revPBE0 predicts that PdSrH$_{6}$ in R$\bar{3}$m, No. 166 (-1.5% axial strain in the [0001] direction) has a calculated bandgap of 3.48 eV. optB88-vdW predicts that MgIrGa in I4mm has an average DOS within approximately ±0.2 eV of the Fermi level of 0.398 states/eV per atom and an average Fermi velocity of 3.496 10⁵ m/s. vdW-DF2 gives InNaRb$_{2}$I$_{4}$ in P2/m, No. 10 a formation energy of -1.52 eV per atom. HSE gives HgP$_{2}$ in Pna2$_{1}$, No. 33 a calculated bandgap of 1.94 eV.